Formula; System; Functional; Remark; ε(0/-1) − E_VBM, GaN [eV]
interstitial H near the Al2O3/GaN(0001) interface; 1.3 Å into the GaN from interface 1, the Ga face, (0001), of GaN against Al2O3, bonded to 1 N at charge +1, bonded to 1 Ga at charge -1; HISS; "one site in one model; a metastable level in HSE06; the H stays a proton, with its electrons on the stack's own atoms; its depth differs with its charge; the same calculation in HSE06 missed its lab check"; 2.51